Rh3Zr2Mg (space group P-3m1)
functional: r²SCAN
mass density: 8.50 g/cm3
energy above the lowest-energy combination of other phases: 21 meV/atom
atomization energy per atom: 5.74 eV/atom
density of states at the Fermi level: 0.68 per eV per atom

InSiS3 (space group P-31m)
functional: HSE06+D3
average isotopically pure lattice thermal conductivity at room temperature (BTE, HSE06): 5.53 W/(m·K)

PbSrO2 (space group P21/c)
functional: r2SCAN+rVV10
V/N: 17.8 Å³ per atom

AlMoFe2 (space group Fm-3m), NM calculation
functional: r²SCAN
formation energy: 0.07 eV/atom